Calculations on Rb₆Cu₃MnTa₂Se₄S₈ [Fddd] with DFT (r2SCAN) yield an energy of formation of -1.12 eV/atom. Calculations on NaTaTe₂ [P6₃/mmc] with DFT (r2SCAN) yield a bulk modulus of 51 GPa.